compound & symmetry & system & method & DOS within ~0.4 eV of E$_{F}$ [states/eV per atom] \\
\hline
hcp Ag & P63/mmc & Sb substituting for Ag, 5.56% Sb & r2SCAN & 0.276 \\
Mg$_{9}$In$_{4}$ & No. 87 & Ca$_\text{Mg}$ defect (site 3 of 3), 1 in 27 & PBEsol & 0.403 \\
YRh$_{5}$SnP$_{2}$ & No. 123 & - & r2SCAN & 0.384 \\
NbTi$_{2}$Si$_{2}$C$_{5}$ & No. 156 & Ga$_\text{Si}$ defect (site 1 of 2), 1 in 8 & PBEsol & 0.281 \\